With r2SCAN meta-GGA, we obtain for rubidium oxide (Rb2O) (Fm-3m) (in the K2O lattice) a mean distance to the nearest neighbour of 2.756 Å and a mean distance from the Rb site to its 4 nearest neighbours of 2.756 Å.

Calculations on Hf4AlC2As (P-6m2) (on the lattice of Hf4InC2As) with r2SCAN meta-GGA yield a mean distance to the nearest neighbour of 2.456 Å and a mean distance from the Al site to its 12 nearest neighbours of 3.215 Å.

With r2SCAN+D3(BJ), we obtain for C6H7N3O3 (P21/c) ((001) biaxial strain, ε_∥ = +1.6%, ε_⊥ = 0) a mean distance to the nearest neighbour of 1.130 Å, a shortest distance from N to its first shell of neighbours of 1.027 Å and a longest distance from N to its first shell of neighbours of 1.036 Å.

With r2SCAN meta-GGA, we obtain for HfNbTaTiC4 (P-1) ((100) biaxial strain, ε_∥ = -2.4%, ε_⊥ = 0) a mean distance to the nearest neighbour of 2.184 Å, a shortest distance from Hf to its first shell of neighbours of 2.232 Å and a longest distance from Hf to its first shell of neighbours of 2.247 Å.